ordered Ba0.75Sr0.25HfO3 in Im-3m was studied in PBE0, where its bandgap calculated with the PBE0 hybrid functional equals 5.97 eV.
BS in P63/mmc was studied in PBE0, where its bandgap calculated with the PBE0 hybrid functional equals 3.35 eV. When BS (rhombohedral (r-BS), R-3m) is measured, the optical gap is 3.1 eV (powder, absorption onset at 400 nm, p-type, UV-vis absorption).
Within PBE0, t-HfO2 is found to have a bandgap calculated with the PBE0 hybrid functional of 7.12 eV. In the lab, HfO2 (monoclinic, P21/c) shows a band gap of 5.7 eV.
Within PBE0, ordered Na0.5Li0.5N3 in Pnma is found to have a bandgap calculated with the PBE0 hybrid functional of 5.88 eV.
BeC2N4Sr in Pnma was studied in PBE0, where its bandgap calculated with the PBE0 hybrid functional equals 5.64 eV.
Within PBE0, HfO4Sr2 in P42/ncm is found to have a bandgap calculated with the PBE0 hybrid functional of 6.17 eV.
Within PBE0, Cs2F9Ge3Tl in P1 is found to have a bandgap calculated with the PBE0 hybrid functional of 5.84 eV.
Within PBE0, BaBe(CN2)2 in Pnma is found to have a bandgap calculated with the PBE0 hybrid functional of 5.70 eV.